First-principles data

monoclinic ZrO2 (P21/c), Zn on Zr's site, charge -1, spin 1/2, about C1 symmetry, nucleus: Zr with 7 O at 2.02 to 2.33 Å, 4.67 Å from the atom with the most spin; PBEsol on HSE06 geometries (remark: this charge is never the stable one); quadrupole coupling eQVzz/h of ⁹¹Zr: -24.1 MHz; net spin on the atom (in its Voronoi cell): 0.003 electrons
HfZrO$_4$ (Pc), aluminum dopant on a zirconium site neighboring a titanium dopant on a hafnium site, polar orthorhombic phase, Hf and Zr in alternate (001) planes, charge 0, spin 1/2, about C1 symmetry, nucleus: Zr with 7 O at 2.03 to 2.46 Å, 2.46 Å from the atom with the most spin; r2SCAN on HSE06 geometries (remark: a lower, rearranged state exists); quadrupole coupling eQVzz/h of ⁹¹Zr: -34.5 MHz; net spin on the atom (in its Voronoi cell): -0.008 electrons